Q: What does r2SCAN give for tetragonal Pd₂Ni₂GeTa [P4mm, tetragonal]?
A: The enthalpy of formation is -0.19 eV per atom.

Q: What does rVV10 give for tetragonal CuPt₄CoRu₂ [P4/mmm, tetragonal] (biaxial ε_∥ = -1%, (001) plane)?
A: The cell volume per atom is 14.6 Å³ per atom.